Simulation summary

an O vacancy in amorphous In-Ga oxide (In:Ga = 1:2), mean over 6 sites with 2 In + 1 Ga around the O site by HSE06 (remark: a learned potential made the glass; probably too shallow; leaves out levels buried in the valence band; some of its traps are shallow in r2SCAN, and may ionise in a larger cell) -> filled KS defect level vs. CBM, q = 0 -1.89 eV
substitutional H on an O site in amorphous gallium zinc oxide (Ga/Zn = 5/1), mean over sites by HISS (remark: a learned potential made the glass; not checked against measurements; leaves out levels buried in the valence band, so may be too shallow) -> filled KS defect level vs. CBM, q = -1 -2.62 eV
O vacancy filled by one H in amorphous In-Ga-Zn oxide, In:Ga:Zn atomic ratio 5:1:6, mean over sites by HSE06 (relaxed in HSE06) (remark: a learned potential made the glass; not checked against measurements; leaves out levels buried in the valence band, so may be too shallow; some of its traps are shallow in r2SCAN, and may ionise in a larger cell) -> filled KS defect level vs. CBM, q = -1 -0.67 eV
oxygen vacancy in amorphous In–Ga–Zn–O (In:Ga:Zn = 1:1:2), mean over 5 sites with 2 Ga + 1 Zn around the O site by HSE06 (remark: a learned potential made the glass; probably too shallow; leaves out levels buried in the valence band; some of its traps are shallow in r2SCAN, and may ionise in a larger cell) -> filled KS defect level vs. CBM, q = 0 -1.75 eV
oxygen vacancy in amorphous Ga–Zn–O (Ga:Zn = 2:1), mean over 17 sites with 2 Ga + 1 Zn around the O site by HSE06 (remark: a learned potential made the glass; probably too shallow; leaves out levels buried in the valence band) -> filled KS defect level vs. CBM, q = 0 -2.44 eV
an O vacancy in amorphous In-Ga oxide (In:Ga = 1:1), mean over 4 sites with 2 In + 1 Ga around the O site by HSE06 (remark: a learned potential made the glass; probably too shallow; leaves out levels buried in the valence band; some of its traps are shallow in r2SCAN, and may ionise in a larger cell) -> filled KS defect level vs. CBM, q = 0 -1.61 eV
oxygen vacancy in amorphous In–Zn–O (In:Zn = 5:1), mean over 7 sites with 3 In around the O site by HSE06 (remark: a learned potential made the glass; probably too shallow; leaves out levels buried in the valence band; some of its traps are shallow in r2SCAN, and may ionise in a larger cell) -> filled KS defect level vs. CBM, q = 0 -0.88 eV
O vacancy filled by one H in amorphous In-Ga-Zn oxide, In:Ga:Zn atomic ratio 1:1:4, mean over sites by HSE06 (remark: a learned potential made the glass; not checked against measurements; leaves out levels buried in the valence band, so may be too shallow; some of its traps are shallow in r2SCAN, and may ionise in a larger cell) -> filled KS defect level vs. CBM, q = -1 -0.74 eV
an O vacancy holding one H in amorphous InGaZnO4 of low density (5.24 g/cm³), mean over sites by HSE06 (remark: a learned potential made the glass; not checked against measurements; leaves out levels buried in the valence band, so may be too shallow; some of its traps are shallow in r2SCAN, and may ionise in a larger cell) -> filled KS defect level vs. CBM, q = -1 -1.00 eV
interstitial H in amorphous Ga-Zn oxide (Ga:Zn = 1:1), mean over sites by HSE06 (relaxed in HSE06) (remark: a learned potential made the glass; not checked against measurements; leaves out levels buried in the valence band, so may be too shallow; some of its traps are shallow in r2SCAN, and may ionise in a larger cell) -> filled Kohn-Sham defect level relative to the conduction band minimum (charge -1, as a hydroxyl beside two trapped electrons) -1.66 eV
O vacancy filled by one H in amorphous In-Ga-Zn oxide, In:Ga:Zn atomic ratio 2:1:2, mean over sites by r2SCAN (remark: a learned potential made the glass; not checked against measurements; leaves out levels buried in the valence band, so may be too shallow; some of its traps are shallow in r2SCAN, and may ionise in a larger cell) -> filled KS defect level vs. CBM, q = -1 -0.20 eV
O vacancy filled by one H in amorphous In-Ga-Zn oxide, In:Ga:Zn atomic ratio 4:1:1, mean over 3 sites with 4 In around the site by HSE06 (remark: a learned potential made the glass; not checked against measurements; leaves out levels buried in the valence band; some of its traps are shallow in r2SCAN, and may ionise in a larger cell) -> filled KS defect level vs. CBM, q = -1 -0.52 eV